DFT results

We ran GGA-PBE on Cd2In2AlGaO8 in C2/m, no. 12 and found that its average bond length from Ga to its 6 closest atoms is 2.057 Å and its average bond length from Al to its 6 closest atoms is 1.985 Å.
When the (101) facet of CuO in P42/mmc, no. 131 (10.3 Å film) is calculated with GGA-PBE, the E_surf is 0.61 J m⁻².
When the (111) facet of cuprite-type Ag2O (5.4 Å film) is calculated with SevenNet-l3i5 (machine-learned potential), the E_surf is 0.44 J m⁻².
When the (101) facet of Ni2TlS2 in I4/mmm, no. 139 (7.1 Å film) is calculated with MACE-MPA-0 (machine-learned potential), the E_surf is 0.12 J m⁻².
When Sc2AsPO8 in I-4m2, no. 119 is calculated with HSE06 hybrid DFT, the theoretical largest gap near E_F is 6.068 eV and the theoretical occupied-unoccupied gap is 6.068 eV.
When a 2D sheet of HfS3 in P21/m, no. 11 (2 layers) is calculated with HSE06@PBE, the theoretical band gap E_g is 2.01 eV. As measured, bulk HfS3 (ZrSe3 type, P21/m) has an optical gap of 2.8 eV (optical absorption).
We ran PET-MAD-S 1.6 (machine-learned potential) on Bi substituting for Sn in SnSi7 in Amm2, no. 38 (1 in 4) and found that its energy of substitution is 0.85 eV.
We ran PET-MAD-S 1.6 (machine-learned potential) on K2SeS2 in Cmc21, no. 36 and found that its v_t (polycrystal) is 2.118 km/s and its Debye temperature from elastic constants is 230.2 K.
When the (111) facet of L12 Fe3Ni in Pm-3m, no. 221 (8.0 Å film) is calculated with PET-OMat-S (machine-learned potential), the E_surf is 2.13 J m⁻².
When Mg2TiSnO6 in R3, no. 146 is calculated with mBJ, the theoretical band gap E_g is 4.44 eV.
When HfZrTi2O8 in P-4m2, no. 115 is calculated with r2SCAN+D3(BJ)-ATM, the theoretical band gap E_g is 2.75 eV.
When GaAl4As5 in R3m, no. 160 is calculated with SevenNet-l3i5 (machine-learned potential) (remark: without LO-TO splitting), the top zone-centre optical mode is 360 cm-1.
We ran DFT-LDA on Ga substituting for In in LiInOTe in Pmm2, no. 25 (1 in 8) and found that its a is 3.671 Å, its length of lattice vector b is 4.034 Å, its c-axis length is 5.335 Å, its mean dopant–neighbour distance over the 2 closest atoms is 1.874 Å and its atomic volume change ΔΩ/Ω_0 is -1.363 %.
When W substituting for Ta in Li2TaNbO6 in R3, no. 146 (1 in 4) is calculated with LAK (remark: doubtful: it includes the strain energy of another functional's geometry), the energy of substitution is 3.96 eV.
We ran r2SCAN meta-GGA on KLiTaNbO6 in R3, no. 146 (remark: doubtful: the cell and its end members may not have kept one structure) and found that its KLiTa2O6–KLiNb2O6 mixing energy (R3 endmembers as reference) is 3.763 meV atom⁻¹.
We ran WC on the (0001) facet of GaAlO3 in R-3, no. 148 (13.4 Å film) and found that its EA is 3.11 eV.
We ran GGA-PBEsol on the (110) surface of MnNi2Al in Fm-3m (6.1 Å film) and found that its mean nearest-neighbour distance is 2.426 Å, its extent of the slab's atomic coordinates along the surface normal is 4.135 Å and its shortest interatomic distance is 2.371 Å.
When Cu substituting for Co in TiCoNiSi6 in P3m1, no. 156 (1 in 4) is calculated with GGA-PBE, the a is 3.712 Å, the c-axis length is 10.84 Å, the mean dopant–neighbour distance over the 8 closest atoms is 2.384 Å and the atomic volume change ΔΩ/Ω_0 is 0.853 %.
When Sb substituting for Te (next to 3 Mo) in WMoSe2Te2 in P3m1, no. 156 (1 in 8) is calculated with PBE+D3(BJ), the a is 3.382 Å, the c-axis length is 13.12 Å, the mean dopant–neighbour distance over the 3 closest atoms is 2.768 Å and the atomic volume change ΔΩ/Ω_0 is -0.847 %.
We ran GGA-PBEsol on the (100) facet of W2MoGe2Si4 in Fmm2, no. 42 (6.9 Å film) and found that its DOS near E_F (about ±0.2 eV) is 0.738 states/eV per atom.
When Au3Y3Se4S2 in R3, no. 146 is calculated with GGA-PBEsol (remark: doubtful: it includes the strain energy of another functional's geometry), the formation energy from the elements is -1.04 eV/atom.
We ran GGA-PBE on the (010) facet of TaNbO5 in P21/m, no. 11 (7.7 Å film) and found that its EA is 3.96 eV.
When the (110) facet of InN in F-43m, no. 216 (8.8 Å film) is calculated with HSE06 hybrid DFT, the EA is 4.66 eV. Experiment gives InN (P63mc) an electron affinity of 5.8 eV.
We ran PET-OMat-S+D3(BJ) (machine-learned potential) on P substituting for S (site 5 of 6) in Mo4S6SeTe in P3m1, no. 156 (1 in 18) and found that its energy of substitution is 1.51 eV.